DFT results

cubic LaY7N8 [Fm-3m] / DFT (r2SCAN) / bulk modulus 163 GPa
cubic Ba2PbTiO6 [Fm-3m] / DFT (r2SCAN) / net magnetic moment 0.0 μB/atom
triclinic Sr4Mg2WTeO12 [P-1], (10-2) face / r²SCAN+rVV10 / surface energy 1.6 J/m2
triclinic Tl2GeO3 [P-1], carriers: electrons / HSE06 with spin-orbit coupling where it matters, at 300 K / density-of-states mass of the electrons in HSE06 0.74 mₑ
trigonal Ti2Hg2N [P-3m1] / DFT (r2SCAN) / shear modulus 58 GPa / Young's modulus 152 GPa
CaLaSi2 [Amm2] / DFT (r2SCAN) / formation energy -0.7 eV/atom
rhombohedral Ca3CdZnAs2S2 [R3m] / r²SCAN+rVV10 / bulk modulus 62 GPa
rhombohedral (NH4)6Tl3Mg8RuF27 [R-3] / hybrid DFT (HSE06) / net magnetic moment 0.0 μB/atom